Q: What does hybrid DFT (HSE06) give for a CuPt-ordered In2PAs(11-20) slab (R3m) (8.4 Å thick)?
A: The calculated minimum direct energy gap is 1.725 eV.